Calculated properties

Fe5Co (Amm2, No. 38) (+2.4% [100] uniaxial strain) was studied in PBEsol (remark: doubtful), where its density of states N(E) averaged over approximately EF ± 0.2 eV equals 1.170 states/eV per atom, its spin polarization near EF equals 5.97 %, its largest on-site spin moment equals 1.076 μ_B, its energy relative to the unstrained structure equals 8.196 meV atom⁻¹ and its uniaxial stress (tension positive) equals 10.76 GPa.